Calculated properties

Within r2SCAN+rVV10, the reaction O-H* + SiMe3(NHSiMe3) → O-SiMe2(NHSiMe3)* + CH4 (first ligand exchange) on α-cristobalite SiO2(101) surface with 4.9 single silanol groups/nm² (1.63 nm² cell) (remark: this method missed its lab check on barriers) is found to have a reaction barrier with respect to the adsorbed initial state of 1.82 eV, an energy of the transition state with respect to the infinitely separated reactants of 0.87 eV, an E_a,rev (from adsorbed products) of 3.21 eV and an overall activation energy (maximum energy increase from any state to any later state, including desorption) of 1.82 eV.
The etch step (*Si)GeH2(OH) → *SiH + GeH(OH)(g) (GeH(OH) leaving) on H-Si(111) surface with each top Si atom singly terminated (1.15 nm² cell) was studied in HSE06-D3(BJ)//r2SCAN+rVV10 with a ωB97M-V cluster correction (remark: r2SCAN+rVV10 missed its lab check on barriers), where its activation energy barrier equals 1.62 eV, its reverse barrier height measured from the adsorbed product state equals 0.62 eV and its overall activation energy (maximum energy rise from any state to any later state, desorption included) equals 1.62 eV.